Ti2O3F2 in Cmmm; r2SCAN+rVV10; volumetric mass density 3.41 g/cc; E_hull (compound itself excluded from the hull) 22 meV atom⁻¹; cohesive energy (E_coh) 6.36 eV per atom
Pb2SeCl2 in P-3m1; r2SCAN+rVV10; net magnetization 0.00 μB/atom
Ca2ScAsO6 in R-3; hybrid DFT (HSE06); computed smallest direct gap 5.59 eV; volumetric mass density 4.40 g/cc
Rb2Cu3AlF12 in C2; DFT (r2SCAN); maximum local magnetic moment 1.04 μ_B; net magnetization 0.00 T; ferromagnetic stabilization energy relative to the lowest competing magnetic order -17 meV per magnetic atom
Zn2Ru2O7 in P-31m; DFT (r2SCAN); maximum local magnetic moment 1.44 μ_B; net magnetization 0.00 T; ferromagnetic stabilization energy relative to the lowest competing magnetic order -19 meV per magnetic atom
NaCaNi4As4 in P4/nmm; r2SCAN+rVV10; formation energy -0.56 eV per atom
NiZr4S8 in C2/m, double counting: fixed, kelvin: 600; PBEsol+DMFT at 600 K with a fixed double counting; DMFT magnetic-ion character of the band-edge states (lesser of the two edge values, 0 if there is no gap or a broad band defines it) 0.0 %
AsI3 in R-3; r2SCAN+rVV10; net magnetization 0.00 μB/atom
CaLu2Se4 in Fd-3m; hybrid DFT (HSE06); computed smallest direct gap 3.17 eV
NaZnAs in F-43m; r2SCAN+rVV10; average volume per atom 19.2 Å^3/atom
MnCoB2 in P21/m; DFT-PBE; volumetric mass density 7.00 g/cc; E_hull (compound itself excluded from the hull) 55 meV atom⁻¹; cohesive energy (E_coh) 5.74 eV per atom; total density of states (TDOS) at EF 0.63 per eV per atom
Li2(IO3)2(O2) in P1; DFT-PBEsol; formation energy -0.78 eV per atom
Cs4SnF6 in Cm; DD-r2SCANH with spin-orbit coupling; computed energy gap 6.25 eV
K2AgSb in Cmcm; r2SCAN with spin-orbit coupling; spin splitting at the top of the valence band with the r2SCAN meta-GGA 0.000 meV; Rashba parameter at the VBM (r2SCAN) 0.00 eV Å; CBM spin splitting (r2SCAN) 0.000 meV; CBM Rashba splitting parameter calculated with r²SCAN 0.00 eV Å; r2SCAN VBM valley splitting 0.000 meV
La4O4Te3I4 in P2; r2SCAN+rVV10; volumetric mass density 5.16 g/cc; E_hull (compound itself excluded from the hull) 55 meV atom⁻¹; cohesive energy (E_coh) 5.20 eV per atom
Sr4FeOS4 in Cmc21; DFT (r2SCAN); computed smallest direct gap 1.43 eV